At the HSE06 level, LaGdCd6 (P-6m2) (remark: doubtful: it includes the strain energy of another functional's geometry) shows an alloy formation enthalpy from the P63/mmc parent compounds GdCd3 and LaCd3 of 6.600 meV per atom.